Computed values

EuMn2GeN (No. 63)
functional: r2SCAN
states at the Fermi level: 0.57 per eV per atom

AgHI (C2/m)
functional: r²SCAN+rVV10
volume: 26.1 Å³/atom

vanadyl difluoride (VOF2) (No. 9)
functional: r²SCAN+U
field gradient Vzz (V): 1.60 ×10²¹ V/m²
field gradient's asymmetry (V): 0.15
quadrupole coupling size (V): 2.01 MHz
highest NQR line (V): 0.429 MHz
field gradient Vzz (O): -0.87 ×10²¹ V/m²
field gradient's asymmetry (O): 0.16

Fr3UBr6 (No. 14)
functional: r²SCAN+U
sizes of spin moments (with spin-orbit coupling, U): 2.68 μB
net spin moment (with spin-orbit coupling): 2.90 μB per formula unit

RhAsP (No. 14)
functional: r2SCAN
r2SCAN gap without the coupling: 0.61 eV

ordered Ta1.5Nb1.5W (No. 47)
functional: r2SCAN
volume: 17.4 Å³/atom

ordered Ba0.5Sr0.5Au5 (No. 47)
functional: r2SCAN
permittivity at 633 nm (ε1): -4.1
permittivity at 633 nm (ε2): 10

OsOBr2 (Immm)
functional: r²SCAN+rVV10 shifted to the HSE06 gap
onset of direct absorption at 10 per μm: 1.84 eV
efficiency of an ideal solar cell 0.5 μm thick by direct absorption: 26.0 %

Ba3Hf2O7 (No. 139)
functional: r2SCAN
mean Bader charge (Ba): 1.55 e
mean Bader charge (Hf): 2.66 e
mean Bader charge (O): -1.43 e

AuNpO2(TeO3)2 (No. 12)
functional: r²SCAN+rVV10
calculated least direct gap: 0.39 eV
calculated band gap with spin-orbit coupling: 0.22 eV

Ru2Rh (No. 63)
functional: r2SCAN
plasma frequency: 6.62 eV
rms Fermi velocity: 5.20 ×10⁵ m/s
resistivity times mean free path: 6.37 ×10⁻¹⁶ Ω m²
lowest plasma frequency: 4.67 eV
highest plasma frequency: 7.46 eV
resistivity times mean free path along best axis: 5.01 ×10⁻¹⁶ Ω m²

orthorhombic copper germanate
functional: r²SCAN+U
formation energy: -1.46 eV/atom